[r2SCAN+rVV10] pseudomorphic Ti on Ag(100): ε_xx = ε_yy relative to fcc (100) at equal atomic volume (positive = tension) = -0.4 %
[r2SCAN+rVV10] fully strained (unrelaxed in-plane) epitaxial V layer on Fe(110): biaxial misfit strain relative to the film's own bcc (110) plane (tensile positive) = -4.0 %